Calculated properties

We ran ωB97M-V//ωB97X-D3(BJ) on the gas-phase dissociative electron attachment e⁻ + AlF3(NCMe) → AlF2(NCMe)⁻ (as loosely held pieces) + F (NCMe: acetonitrile) (remark: not checked against measurements) and found that its thermochemical threshold at 0 K is 5.33 eV.
We ran transition-state theory on ωB97M-V//r²SCAN+rVV10 on the reaction SiH3CH3(g) → SiH3* + CH3* (dissociative adsorption; SiH3 goes to the Ge atom and CH3 to the Si atom) at the two atoms of one dimer (bare Si and bare Ge) on hydrogen-passivated (2×1) reconstruction of the silicon (001) surface, outside the reaction site (2.36 nm² surface cell) (remark: r2SCAN+rVV10 missed its lab check on barriers) and found that its base-10 logarithm of the rate constant (s⁻¹) at 800 °C, with the adsorbed state as the initial state is 5.2 and its base-10 logarithm of the rate constant (s⁻¹) at 1000 °C, with the adsorbed state as the initial state is 6.3.
We ran HSE06 ΔSCF on a Hf atom (bonded to 6 O at 2.02 to 2.27 Å and 1 F at 2.19 Å; bonded to the added F; 2.2 Å into the amorphous HfO2 from the interface) at an O vacancy with added 2 F (charge +2; 0.9 Å into the amorphous HfO2 from the interface) in a stack of amorphous HfO2 on amorphous InGaZnO4 (remark: atoms' shifts narrowly missed their lab check; one small model of the interface; includes a wider rearrangement of the stack; atoms move off their sites; the frozen core made Hf's shifts 21% too large in test molecules) and found that its ΔE$_{B}$(Hf 4f) relative to the same atom in the defect-free system is 0.27 eV.
When an In atom (neighbours O at 2.05, 2.07, 2.10, 2.18 and 2.28 Å; nearest metal Zn at 3.00 Å; 3.04 Å from the defect) at interstitial H (charge 0; as H on metal; nearest metals Zn at 1.7 Å, In at 2.6 Å, In at 2.8 Å, In at 3.0 Å and Ga at 3.2 Å) in reduced-density amorphous InGaZnO$_{4}$ (ρ = 4.75 g cm⁻³) is calculated with LAK on r²SCAN geometries (remark: a learned potential made the glass; the structure isn't a minimum in HSE06; the isotropic part lacks core polarization; this form is never the stable one in HSE06), the isotropic hyperfine interaction with the indium-115 nucleus is -24.4 MHz, the ¹¹⁵In hyperfine coupling tensor principal component (smallest in magnitude) is -23.2 MHz, the ¹¹⁵In HFCC (intermediate-magnitude principal component) is -23.9 MHz and the strongest principal hyperfine coupling to the indium-115 nucleus is -26.0 MHz.